Computed values

Ta3SnO8 [P2] / PET-OMat-S (machine-learned potential) (remark: without LO-TO splitting) / highest optical phonon frequency at Γ 711 cm-1
NbW7 [P4/mmm], at 8 GPa / LDA / theoretical band gap Eg 0.00 eV
Au2InBi [Pmmm] / HSE06 / near-Fermi-level density of states (DOS, window half-width ≈ 0.2 eV) 0.382 states/eV per atom / Fermi-surface average of vF 11.23 10⁵ m/s
AuAg4CuSn4 [Pm], +1% biaxial strain in the (100) plane / GGA-PBEsol / near-Fermi-level density of states (DOS, window half-width ≈ 0.2 eV) 0.317 states/eV per atom / total energy per atom referenced to zero strain 0.740 meV/atom / average in-plane stress (tensile positive) 0.611 GPa